DFT results

At the DD-PBE0 on HSE06 geometries level, the Zr–O complex (Zr_In–O_i) in bixbyite indium oxide (charge 0, spin 1/2, on the In site with 6 O at a mean 2.19 Å, about C1 symmetry, nucleus: In with 6 O at 2.10 to 2.23 Å, 2.1 Å from the atom with the most spin) (remark: this charge is never the stable one) shows an indium-115 quadrupole coupling constant eQV_zz/h of 188 MHz and a Voronoi spin population of the atom of -0.006 electrons.